DFT results

| Crystal | Symmetry | Functional | Result | observed |
|---|---|---|---|---|
| tetragonal Cu2InGaS4 | I-42m | Boltzmann equation in r2SCAN | fraction of the phonon thermal conductivity carried by interband tunneling at 300 K (r2SCAN BTE) 1.52 %; lattice thermal conductivity anisotropy ratio κ_max/κ_min at 300 K (BTE, r2SCAN) 1.23; smallest eigenvalue of the κL tensor at 300 K (r2SCAN-BTE) 7.17 W/m-K; r2SCAN Boltzmann-equation mean phonon linewidth relative to frequency at 300 K 2.20 %; average κL at 300 K (BTE, r2SCAN) 8.26 W/m-K | - |
| trirutile Cr2TeO6 | - | Boltzmann equation in r2SCAN | fraction of the phonon thermal conductivity carried by interband tunneling at 300 K (r2SCAN BTE) 1.00 %; r2SCAN Boltzmann-equation mean phonon linewidth relative to frequency at 300 K 0.50 % | - |
| MgCdZn2S4 | I-42m | Boltzmann equation in r2SCAN+rVV10 | fraction of the phonon thermal conductivity carried by interband tunneling at 300 K (r2SCAN BTE) 1.08 %; ratio of the largest to the smallest principal lattice thermal conductivity at 300 K in r2SCAN with van der Waals interactions 1.17; lowest directional κL at 300 K (r2SCAN+vdW) 9.66 W/m-K; mean fractional phonon linewidth ⟨Γ/ω⟩ at T = 300 K from vdW-corrected r²SCAN 1.3 %; average κL at 300 K (BTE, r2SCAN) 10.76 W/m-K | - |
| FeTa2O6 | P42/mnm | Boltzmann equation in r2SCAN | fraction of the phonon thermal conductivity carried by interband tunneling at 300 K (r2SCAN BTE) 10.82 %; mode-averaged phonon linewidth normalized by frequency at 300 K with the r2SCAN meta-GGA 3.2 % | - |
| tetragonal Sr2SnO4 | P42/ncm | Boltzmann equation in r2SCAN | fraction of the phonon thermal conductivity carried by interband tunneling at 300 K (r2SCAN BTE) 23.53 %; lattice thermal conductivity anisotropy ratio κ_max/κ_min at 300 K (BTE, r2SCAN) 1.63; smallest eigenvalue of the κL tensor at 300 K (r2SCAN-BTE) 1.68 W/m-K; r2SCAN Boltzmann-equation mean phonon linewidth relative to frequency at 300 K 4.36 %; isotropic average of the lattice thermal conductivity at 300 K at the r2SCAN level 2.39 W/m-K | - |
| Ga2Te3 | Cc | Boltzmann equation in r2SCAN | fraction of the phonon thermal conductivity carried by interband tunneling at 300 K (r2SCAN BTE) 1.81 %; lattice thermal conductivity anisotropy ratio κ_max/κ_min at 300 K (BTE, r2SCAN) 1.43; smallest eigenvalue of the κL tensor at 300 K (r2SCAN-BTE) 2.67 W/m-K; r2SCAN Boltzmann-equation mean phonon linewidth relative to frequency at 300 K 1.10 %; isotropic average of the lattice thermal conductivity at 300 K at the r2SCAN level 3.26 W/m-K | Ga2Te3 (α, F-43m): thermal conductivity 0.47 W/(m K) (300 K) |
| cubic ZnBe3Se4 | P-43m | Boltzmann equation in r2SCAN | fraction of the phonon thermal conductivity carried by interband tunneling at 300 K (r2SCAN BTE) 0.64 %; lattice thermal conductivity anisotropy ratio κ_max/κ_min at 300 K (BTE, r2SCAN) 1.00; smallest eigenvalue of the κL tensor at 300 K (r2SCAN-BTE) 28.06 W/m-K; r2SCAN Boltzmann-equation mean phonon linewidth relative to frequency at 300 K 0.51 %; average κL at 300 K (BTE, r2SCAN) 28.06 W/m-K; r²SCAN κl,avg at T = 300 K and grain size d = 20 nm 5.19 W/m-K | - |
| pyrophanite (MnTiO3) | - | Boltzmann equation in r2SCAN | fraction of the phonon thermal conductivity carried by interband tunneling at 300 K (r2SCAN BTE) 6.28 %; mode-averaged phonon linewidth normalized by frequency at 300 K with the r2SCAN meta-GGA 2.5 % | - |